Computed values

According to r²SCAN, monoclinic ZnHgCdSe3 (space group Cm) has a direction-averaged hole mass mh (harmonic mean) of 0.148 m_e, a highest Gamma-point phonon wavenumber of the calculated cell of 217.1 cm^-1 and a mixing energy relative to Hg2ZnSe3 and Cd2ZnSe3 in the P3m1 structure of 1.780 meV/atom.
According to PET-OMat-S+D3(BJ) (machine-learned potential), Ga5Al3TeSe7 (space group P3m1) has a bulk modulus of 30 GPa.
At the HSE level, rhombohedral AlBN2 (space group R3m) shows a calculated minimum vertical band gap of 5.423 eV.
According to r²SCAN, orthorhombic CaNa2Cl4 (space group Cmmm) has a lowest zone-center optical phonon frequency (negative if imaginary) of 65.88 cm^-1, an orientationally averaged electronic relative permittivity εr,∞ of 2.412 and a n∞ (orientational average) of 1.553.
At the r²SCAN level, monoclinic PtSr2I (space group P21/m) shows a volume per atom of 33.0 A^3/atom.
According to GGA-PBEsol, monoclinic ordered Pb2CdS1.5Se1.5 (space group C2/m) has a volume per atom of 25.0 A^3/atom.
At the MACE-MPA-0 (machine-learned potential) level, trigonal ordered ZnS0.5Te0.5 (space group P3m1) (+3% uniaxial strain along [11-20]) shows an elastic strain energy of 3.465 meV/atom and a σ_uniaxial (tensile > 0) of 1.480 GPa.
According to MS0, SrMgInAl2 (space group Imm2) (remark: doubtful: it includes the strain energy of another functional's geometry) has a ΔHf of -0.29 eV per atom.
According to HSE, Sr4BaS5 (space group I4/mmm) has a calculated band gap Eg of 3.31 eV.
At the GGA-PBEsol level, LaAs2 (space group P21/c) shows a lattice parameter a of 4.183 Å, a cell parameter along the b axis of 6.834 Å, a unit-cell parameter c of 10.64 Å, a density of 6.599 g/cc, a mean nearest-neighbour (NN) spacing of 2.669 Å and a β angle of the conventional unit cell of 107.1 degrees. When LaAs2 (high-temperature LaAs2 type (above 750 C), C2/c) is measured, the density is 6.389 g/cm³ (B2/b setting, gamma = 135.16 deg, X-ray diffraction).
At the MEAM (force field) level, D022 Pd3V (+4.5% shear strain between [100] and [001]) shows a lowest zone-center optical phonon frequency (negative if imaginary) of 144.3 cm^-1.
According to r²SCAN, CaTlSbBr2Cl4 (space group C2) (-1.5% uniaxial strain along [001]) has a volume per atom of 33.9 A^3/atom.
At the PBEsol on HSE06 bands + SOC level, rhombohedral Te2Se (space group R3m) (-1% biaxial strain in the (0001) plane) shows an electron mobility averaged over all directions at 300 K of 641.6 cm² V⁻¹ s⁻¹, an average electron mobility in the strained plane at 300 K of 756.1 cm² V⁻¹ s⁻¹, a mobility of electrons along the normal to the strained plane at T = 300 K of 412.7 cm² V⁻¹ s⁻¹, a directionally averaged hole mobility at 300 K of 60.26 cm² V⁻¹ s⁻¹, an average hole drift mobility in the plane of strain at 300 K of 61.65 cm² V⁻¹ s⁻¹ and a hole mobility μ⊥ at 300 K (perpendicular to the strain plane) of 57.49 cm² V⁻¹ s⁻¹.
At the GGA-PBEsol level, Ga3Al2Bi3Sb2 (space group C2) (+2.4% biaxial strain in the (001) plane) shows an elastic strain energy of 8.440 meV/atom and a mean biaxial stress (tension positive) of 1.833 GPa.
According to r²SCAN, NaLi2TaO4 (space group C2/m) has an orientationally averaged electronic relative permittivity εr,∞ of 3.447 and a n∞ (orientational average) of 1.857.
According to GGA-PBEsol, KNaTl2I4 (space group P2/m) (-1.5% uniaxial strain along [100]) has a volume per atom of 39.5 A^3/atom.
At the DFT-LDA level, tetragonal Rh2LaB2C (space group I4/mmm) shows a density of states within about 0.2 eV of the Fermi energy of 0.375 states/eV per atom.
According to N12-SX, rhombohedral As2Se3 (space group R-3m) (+1.2% biaxial strain in the (0001) plane) has a calculated minimum vertical band gap of 0.841 eV. Experiment gives unstrained As2Se3 (phase not stated) a smallest direct gap of 2.0 eV (single crystal, 300 K, optical absorption).
At the SevenNet-l3i5 (machine-learned potential) level, K2NiF4-type MnSr2O4 (-1.2% biaxial strain in the (100) plane) (remark: not the ground state) shows an elastic strain energy of 2.441 meV/atom and a mean biaxial stress (tension positive) of -2.493 GPa.
At the MEAM (force field) level, cubic AlPd (space group P213) (+2.25% shear strain between [110] and [001]) shows a lowest zone-center optical phonon frequency (negative if imaginary) of 92.09 cm^-1.
At the SevenNet-0 (machine-learned potential) level, rhombohedral MoV3Ta2 (space group R-3m) shows a G_VRH of 44.81 GPa, a Young's modulus (Voigt–Reuss–Hill average) of 125.7 GPa, a second-order elastic constant C11 of 271.8 GPa, a second-order elastic constant C12 of 177.7 GPa, a second-order elastic constant C13 of 186.8 GPa and a second-order elastic constant C33 of 285.8 GPa.
At the GFN1-xTB (tight binding) level, tetragonal B2NP (space group P-4m2) shows a volume per atom of 8.9 A^3/atom.
According to r2SCAN+SOC, rhombohedral Bi2HfBa (space group R-3m) (-1% biaxial strain in the (0001) plane) has a volume per atom of 33.7 A^3/atom.
At the SevenNet-l3i5+D3(BJ) (machine-learned potential) level, orthorhombic LaSbS2F2 (space group Pmn21) shows a volume per atom of 18.9 A^3/atom.
At the DFT-LDA level, cubic AlY3N (space group Pm-3m) shows a Poisson's ratio (Hill) of 0.204, a longitudinal sound velocity vl (polycrystalline) of 6.345 km/s, a transverse acoustic velocity vT in polycrystalline form of 3.870 km/s and an elastic Debye temperature θD of 465.1 K.
According to SOGGA, PuCl3 (space group P63/m) (remark: doubtful) has a calculated band gap Eg of 0.00 eV.
At the HLE17 level, triclinic HgCu2Br2ClI (space group P1) shows a calculated band gap Eg of 1.32 eV.
At the AM05 level, orthorhombic Li2NaF3 (space group Immm) shows a ΔHf of -2.99 eV per atom.
At the HSE level, Ba3SiS4O (space group R3m) (on the lattice of Ba3GeS4O) shows a mean nearest-neighbour (NN) spacing of 2.361 Å and a mean first-shell distance at the Si site of 1.622 Å.
At the GGA-PBEsol level, tetragonal Ni2CoRuSi8 (space group P4/mmm) shows a room-temperature resistivity of 27.9 μΩ·cm.
According to evGW0@r2SCAN, trigonal ordered TlGaS1.5Te0.5 (space group P3m1) (at 1 GPa) has a calculated band gap Eg of 0.67 eV.
According to HSE, trigonal Cd3HgMg2S3Te3 (space group P31m) has a volume per atom of 29.5 A^3/atom.